Q: What does r2SCAN+U give for ZnNi2SeO6 (space group #148)?
A: The theoretical density is 5.75 g/cc.

Task: estimate the linear response in r2SCAN result for MgInSe2 (space group #123).
Answer: electron-phonon coupling parameter λ_el-ph 0.68